DFT results

| compound | system | functional | remark | initial-state O 1s binding energy relative to the average for oxygen in the defect-free film [eV] | initial-state contribution to the O 1s binding energy shift, referenced to the same atom with no defect present [eV] |
|---|---|---|---|---|---|
| a-InGaZnO (In:Ga:Zn = 3:2:1) | O atom (bonded to 1 In and 3 Zn; to 1 In and 2 Zn without the defect; 3.93 Å from the defect) at interstitial H (charge -1; as H on metal; nearest metals In at 1.8 Å, Ga at 2.0 Å, Zn at 2.0 Å, Ga at 2.8 Å and Ga at 3.1 Å) | r2SCAN | not checked against measurements; a learned potential made the glass; usually not the lowest form at this charge; without the cell's charged background, about 0.2 eV higher per unit of positive charge; with the core hole its sign may differ | -0.19 | 0.23 |